DFT results

* Rb3CaMg2F9 [P-3m1]: hybrid DFT (HSE06) computed energy gap 9.35 eV
* orthorhombic Cr3PtB3 [Cmcm]: DFT (r2SCAN) bulk modulus B_0 177 GPa
* tetragonal GdDyCu2O2S2 [P4mm]: DFT (r2SCAN) M_tot (excl. Dy 4f) 0.00 μB per formula unit
* hexagonal MgCo6SbAs3 [P-6m2]: DFT (r2SCAN) As 4s orbital occupancy per atom 1.7, arsenic 4s band centre (filled states only, Fermi level at zero) -12.10 eV, As 4p orbital occupancy per atom 3.9, arsenic 4p band centre (filled states only, Fermi level at zero) -4.54 eV